Relaxed structures from a DFT study of atomic N adsorbed on Mo(321) precovered with 12.6 NH per nm²

They can include metastable forms and reference structures, such as a clean host or a free molecule. Learned potentials proposed many of the starting structures, and made any amorphous part.

A slab (H14Mo66N15), relaxed in rev-vdW-DF2 with the first 30 atoms held:
95
Lattice="9.9571 0 0 -1.9914 11.1768 0 0 0 25" pbc="T T F"
Mo 0 0 6
Mo 7.966 1.863 6
Mo 5.974 3.726 6
Mo 3.983 5.588 6
Mo 1.991 7.451 6
Mo 0 9.314 6
Mo 2.987 0.532 6.841
Mo 0.996 2.395 6.841
Mo 8.961 4.258 6.841
Mo 6.97 6.121 6.841
Mo 4.978 7.983 6.841
Mo 2.987 9.846 6.841
Mo 5.974 1.065 7.683
Mo 3.983 2.927 7.683
Mo 1.991 4.79 7.683
Mo 0 6.653 7.683
Mo 7.966 8.516 7.683
Mo 5.974 10.379 7.683
Mo 8.961 1.597 8.525
Mo 6.97 3.46 8.525
Mo 4.978 5.322 8.525
Mo 2.987 7.185 8.525
Mo 0.996 9.048 8.525
Mo -0.996 10.911 8.525
Mo 3.983 0.266 9.366
Mo 1.991 2.129 9.366
Mo 0 3.992 9.366
Mo 7.966 5.854 9.366
Mo 5.974 7.717 9.366
Mo 3.983 9.58 9.366
Mo 6.974 0.804 10.186
Mo 4.97 2.67 10.174
Mo 2.969 4.529 10.198
Mo 0.97 6.397 10.196
Mo -1.011 8.264 10.193
Mo 6.966 10.131 10.179
Mo 0.012 1.327 11.044
Mo 7.975 3.201 11.039
Mo 3.967 6.911 11.042
Mo 1.994 8.761 11.042
Mo 0.009 10.631 11.04
Mo 5.962 5.053 11.054
Mo 4.988 -0.001 11.9
Mo 2.993 1.881 11.921
Mo 0.986 3.759 11.933
Mo 8.942 5.618 11.938
Mo 6.968 7.478 11.911
Mo 4.999 9.327 11.902
Mo 6.06 2.381 12.7
Mo 8.086 0.516 12.763
Mo 4.057 4.22 12.776
Mo 2.045 6.067 12.821
Mo 0.081 7.935 12.812
Mo 8.08 9.843 12.788
Mo 1.028 1.187 13.612
Mo 8.934 3.023 13.626
Mo 4.924 6.749 13.625
Mo 2.931 8.62 13.631
Mo 0.972 10.483 13.619
Mo 6.858 4.846 13.691
N 5.302 3.468 14.235
Mo 5.717 0.02 14.341
N 7.155 1.547 14.291
N 3.352 5.431 14.281
N 1.357 7.295 14.303
N -0.707 9.084 14.299
N 7.135 10.81 14.347
Mo 5.735 9.279 14.352
Mo 3.852 1.949 14.484
Mo 7.714 7.43 14.498
Mo 1.759 3.711 14.639
Mo -0.258 5.574 14.62
N 2.354 0.575 15.067
N 0.282 2.364 15.091
N 8.232 4.226 15.116
N 6.227 6.149 15.125
N 4.307 8.047 15.098
N 2.34 9.921 15.103
H 7.272 1.935 15.24
H 9.375 0.03 15.264
H 3.319 5.501 15.306
H 1.297 7.331 15.331
H -0.596 9.211 15.313
N 3.07 3.03 15.96
N 0.97 4.895 16.001
N -1.112 6.806 15.992
H 2.147 0.481 16.068
H 0.078 2.189 16.082
H 8.021 4.015 16.099
H 5.977 5.946 16.099
H 4.091 7.873 16.085
H 2.109 9.754 16.088
H 3.58 3.516 16.706
H 8.522 6.501 16.919
H 0.954 4.893 17.026

A slab (H14Mo66N15), relaxed in rev-vdW-DF2 with the first 30 atoms held:
95
Lattice="9.9571 0 0 -1.9914 11.1768 0 0 0 25" pbc="T T F"
Mo 0 0 6
Mo 7.966 1.863 6
Mo 5.974 3.726 6
Mo 3.983 5.588 6
Mo 1.991 7.451 6
Mo 0 9.314 6
Mo 2.987 0.532 6.841
Mo 0.996 2.395 6.841
Mo 8.961 4.258 6.841
Mo 6.97 6.121 6.841
Mo 4.978 7.983 6.841
Mo 2.987 9.846 6.841
Mo 5.974 1.065 7.683
Mo 3.983 2.927 7.683
Mo 1.991 4.79 7.683
Mo 0 6.653 7.683
Mo 7.966 8.516 7.683
Mo 5.974 10.379 7.683
Mo 8.961 1.597 8.525
Mo 6.97 3.46 8.525
Mo 4.978 5.322 8.525
Mo 2.987 7.185 8.525
Mo 0.996 9.048 8.525
Mo -0.996 10.911 8.525
Mo 3.983 0.266 9.366
Mo 1.991 2.129 9.366
Mo 0 3.992 9.366
Mo 7.966 5.854 9.366
Mo 5.974 7.717 9.366
Mo 3.983 9.58 9.366
Mo 6.961 0.815 10.182
Mo 4.965 2.669 10.173
Mo 2.973 4.543 10.186
Mo 0.975 6.398 10.193
Mo -1.014 8.268 10.189
Mo 6.958 10.121 10.19
Mo 0.002 1.331 11.049
Mo 7.975 3.192 11.045
Mo 5.974 5.055 11.046
Mo 3.983 6.918 11.045
Mo 1.982 8.78 11.042
Mo -0.001 10.64 11.053
Mo 4.975 0.001 11.9
Mo 2.991 1.894 11.917
Mo 0.993 3.748 11.912
Mo 8.949 5.62 11.917
Mo 6.967 7.463 11.927
Mo 4.98 9.342 11.904
Mo 6.039 2.346 12.744
Mo 4.06 4.225 12.738
Mo 8.07 0.495 12.785
Mo 2.061 6.096 12.784
Mo 0.089 7.963 12.799
Mo 8.053 9.812 12.797
Mo 0.992 1.162 13.627
Mo 8.923 3.054 13.642
Mo 4.945 6.774 13.645
Mo 2.951 8.603 13.62
Mo 0.994 10.538 13.648
Mo 6.852 4.812 13.673
N 5.264 3.495 14.219
N 7.26 1.64 14.278
N 3.273 5.341 14.28
N 1.285 7.226 14.293
N -0.735 9.057 14.316
N 7.259 10.942 14.295
Mo 1.77 3.722 14.439
Mo 3.768 11.167 14.442
Mo 3.848 1.965 14.542
Mo -0.262 5.592 14.508
Mo 7.722 7.422 14.464
Mo 5.727 9.312 14.511
N 2.341 0.632 15.121
N 0.322 2.412 15.083
N 8.243 4.286 15.127
N 6.271 6.12 15.112
N 4.262 8.014 15.12
N 2.315 9.865 15.087
H 7.228 1.831 15.289
H 3.312 5.512 15.296
H 1.384 7.323 15.313
H -0.676 9.285 15.317
H 7.371 11.087 15.308
N 5.04 1.159 15.928
N 0.986 4.918 15.912
N 6.946 8.624 15.935
H 2.093 0.418 16.096
H 0.11 2.246 16.074
H 8.005 4.075 16.103
H 6.013 5.939 16.088
H 4.028 7.81 16.1
H 2.111 9.701 16.079
H 4.659 0.78 16.804
H 0.615 4.508 16.779
H 6.565 8.216 16.799

A slab (H14Mo66N15), relaxed in rev-vdW-DF2 with the first 30 atoms held:
95
Lattice="9.9571 0 0 -1.9914 11.1768 0 0 0 25" pbc="T T F"
Mo 0 0 6
Mo 7.966 1.863 6
Mo 5.974 3.726 6
Mo 3.983 5.588 6
Mo 1.991 7.451 6
Mo 0 9.314 6
Mo 2.987 0.532 6.841
Mo 0.996 2.395 6.841
Mo 8.961 4.258 6.841
Mo 6.97 6.121 6.841
Mo 4.978 7.983 6.841
Mo 2.987 9.846 6.841
Mo 5.974 1.065 7.683
Mo 3.983 2.927 7.683
Mo 1.991 4.79 7.683
Mo 0 6.653 7.683
Mo 7.966 8.516 7.683
Mo 5.974 10.379 7.683
Mo 8.961 1.597 8.525
Mo 6.97 3.46 8.525
Mo 4.978 5.322 8.525
Mo 2.987 7.185 8.525
Mo 0.996 9.048 8.525
Mo -0.996 10.911 8.525
Mo 3.983 0.266 9.366
Mo 1.991 2.129 9.366
Mo 0 3.992 9.366
Mo 7.966 5.854 9.366
Mo 5.974 7.717 9.366
Mo 3.983 9.58 9.366
Mo 6.965 0.812 10.181
Mo 4.969 2.678 10.168
Mo 2.974 4.531 10.196
Mo 0.973 6.397 10.197
Mo -1.011 8.262 10.191
Mo 6.957 10.123 10.186
Mo 7.983 3.198 11.04
Mo 5.974 5.051 11.049
Mo 3.968 6.921 11.046
Mo -0.002 10.633 11.044
Mo 0.011 1.32 11.053
Mo 1.988 8.777 11.051
Mo 4.975 0.019 11.898
Mo 3.001 1.883 11.924
Mo 0.993 3.747 11.917
Mo 8.942 5.621 11.948
Mo 6.966 7.464 11.91
Mo 4.986 9.334 11.901
Mo 6.071 2.37 12.726
Mo 4.083 4.242 12.742
Mo 8.054 0.484 12.78
Mo 2.051 6.09 12.801
Mo 0.083 7.94 12.814
Mo 8.069 9.811 12.798
Mo 0.963 1.135 13.624
Mo 8.926 3.031 13.633
Mo 4.924 6.733 13.626
Mo 2.961 8.657 13.643
Mo 0.972 10.517 13.636
Mo 6.868 4.855 13.691
N 5.239 3.424 14.25
N 7.256 1.639 14.261
N 3.277 5.348 14.282
N 1.374 7.308 14.287
N -0.696 9.078 14.307
N 7.237 10.921 14.309
Mo 3.839 1.931 14.4
Mo 1.753 3.697 14.431
Mo 5.736 9.293 14.436
Mo 5.743 0.033 14.488
Mo 7.713 7.428 14.511
Mo -0.25 5.563 14.632
N 2.381 0.656 15.111
N 0.307 2.379 15.081
N 8.238 4.23 15.129
N 6.23 6.144 15.13
N 4.289 7.997 15.094
N 2.295 9.916 15.118
H 7.334 1.795 15.277
H 3.292 5.501 15.3
H 1.326 7.326 15.316
H -0.588 9.189 15.324
H 7.241 11.131 15.317
N 1.04 4.833 15.925
N 4.973 10.51 15.905
N -1.088 6.793 15.996
H 2.122 0.459 16.084
H 0.095 2.246 16.076
H 7.993 3.999 16.099
H 5.973 5.929 16.1
H 4.077 7.829 16.085
H 2.066 9.702 16.096
H 4.56 10.087 16.747
H 0.904 4.647 16.925
H 8.529 6.493 16.919

A slab (H14Mo66N15), relaxed in rev-vdW-DF2 with the first 30 atoms held:
95
Lattice="9.9571 0 0 -1.9914 11.1768 0 0 0 25" pbc="T T F"
Mo 0 0 6
Mo 7.966 1.863 6
Mo 5.974 3.726 6
Mo 3.983 5.588 6
Mo 1.991 7.451 6
Mo 0 9.314 6
Mo 2.987 0.532 6.841
Mo 0.996 2.395 6.841
Mo 8.961 4.258 6.841
Mo 6.97 6.121 6.841
Mo 4.978 7.983 6.841
Mo 2.987 9.846 6.841
Mo 5.974 1.065 7.683
Mo 3.983 2.927 7.683
Mo 1.991 4.79 7.683
Mo 0 6.653 7.683
Mo 7.966 8.516 7.683
Mo 5.974 10.379 7.683
Mo 8.961 1.597 8.525
Mo 6.97 3.46 8.525
Mo 4.978 5.322 8.525
Mo 2.987 7.185 8.525
Mo 0.996 9.048 8.525
Mo -0.996 10.911 8.525
Mo 3.983 0.266 9.366
Mo 1.991 2.129 9.366
Mo 0 3.992 9.366
Mo 7.966 5.854 9.366
Mo 5.974 7.717 9.366
Mo 3.983 9.58 9.366
Mo 6.966 0.81 10.179
Mo 4.959 2.675 10.172
Mo 2.97 4.53 10.196
Mo 0.979 6.405 10.192
Mo -1.006 8.265 10.186
Mo 6.965 10.118 10.191
Mo 7.971 3.195 11.033
Mo 3.986 6.914 11.046
Mo 1.994 8.77 11.042
Mo -0.005 10.641 11.047
Mo 0.007 1.329 11.056
Mo 5.963 5.044 11.052
Mo 4.973 0.009 11.893
Mo 2.991 1.885 11.927
Mo 0.985 3.766 11.941
Mo 8.947 5.621 11.906
Mo 6.981 7.458 11.923
Mo 4.984 9.332 11.898
Mo 6.059 2.36 12.724
Mo 8.053 0.487 12.771
Mo 4.042 4.213 12.782
Mo 2.065 6.082 12.799
Mo 0.102 7.985 12.795
Mo 8.073 9.828 12.777
Mo 0.992 1.171 13.644
Mo 8.912 3.054 13.628
Mo 4.922 6.736 13.628
Mo 2.977 8.653 13.642
Mo 1.017 10.5 13.622
Mo 6.834 4.816 13.688
N 5.285 3.459 14.249
N 7.243 1.623 14.261
N 3.336 5.43 14.286
N 1.284 7.22 14.29
N 7.244 10.932 14.291
Mo 7.705 7.419 14.383
N -0.837 8.959 14.359
Mo 5.738 9.292 14.442
Mo 5.765 0.022 14.483
Mo 3.837 1.946 14.484
Mo -0.261 5.572 14.482
Mo 1.748 3.734 14.634
N 2.341 0.563 15.076
N 0.267 2.393 15.098
N 8.233 4.28 15.119
N 6.282 6.168 15.127
N 4.3 7.992 15.104
N 2.317 9.907 15.12
H 7.345 1.813 15.268
H 3.297 5.528 15.31
H 1.407 7.328 15.306
H -0.602 9.374 15.271
H 7.248 11.139 15.3
N 3.03 3.039 15.947
N 5.003 10.497 15.912
N 0.899 4.969 15.982
H 2.176 0.465 16.085
H 0.035 2.199 16.079
H 8.034 4.054 16.101
H 6.02 6.003 16.104
H 4.079 7.825 16.093
H 2.081 9.711 16.1
H 3.491 3.499 16.739
H 4.572 10.074 16.746
H 0.58 4.661 16.909
